First-principles data

At the PBEsol on HSE06 geometries level, N on O's site next to N on O's site in wurtzite ZnO (P63mc) (charge +1, spin 1/2, about C1 symmetry, nucleus: Zn with 3 O at 1.91 to 1.93 Å and 1 N at 2.10 Å, 2.1 Å from the atom with the most spin) (remark: this charge is never the stable one) shows a ⁶⁷Zn quadrupolar coupling constant CQ of 40.1 MHz and an atomic spin population (Voronoi partitioning) of 0.025 electrons.